Simulation summary

[MACE-MPA-0 (machine-learned potential)] rhombohedral LiGaAsI (space group R3m), (112̄0) surface plane, 10.4 Å thin film: surface energy γ = 0.3 J/m2
[HSE06@PBE] α-quartz SiO2 (space group P3221), (0001) surface, 7.3 Å film: E_vac − E_VBM = 9.9 eV; vs observed: SiO2 (amorphous): ionisation energy = 9.4 eV
[r2SCAN+D3(BJ)] BiSbTe3 (space group R3m), sheet, 2 layers (remark: doubtful): E_vac − E_VBM = 4.9 eV
[GGA-PBE] orthorhombic GaAl₂As₃ (space group Imm2), (010) surface plane, 12.1 Å thin film: calculated E_gap = 1.1 eV
[PBE+D3(BJ)] trigonal Al₃As₂Sb (space group P3m1), neutral point defect Alᵢ, supercell size: 24 atoms, reference: pure elements (remark: doubtful: it includes the strain energy of another functional's geometry): E_f = 2.4 eV
[SevenNet-0 (machine-learned potential)] tetragonal Ir₂Pd (space group I4/mmm), neutral point defect Va_Pd, Pd-rich case, periodic cell with 27 atoms: E_f = 0.9 eV
[PBE+D3(BJ)] monoclinic ordered WS₁.₅Se₀.₅ (space group Cm), freestanding sheet, N = 2 layers (remark: doubtful): E_vac − E_VBM = 4.8 eV
[HSE06@PBE] monoclinic Ag₂CO₃: calculated minimum direct energy gap = 2.627 eV
[r²SCAN] LaYO3 (space group R32), Ba substituting for Y, 1 in 6: substitution energy E_sub = 4.7 eV
[GGA-PBE] rhombohedral TiSiC₂ (space group R3m), (112̄0) surface plane, 6.4 Å thin film: surface energy γ = 1.9 J/m2
[GGA-PBEsol] trigonal Zr₃CN₂ (space group P3̄m1), neutral point defect Va_N, supercell size: 24 atoms, reference: pure elements: E_f = 3.4 eV
[GGA-PBEsol] orthorhombic PtSn₄ (space group Ccce), (001) surface plane, 9.8 Å thin film: electronic density of states near the Fermi level (within about 0.2 eV) = 0.530 states/eV per atom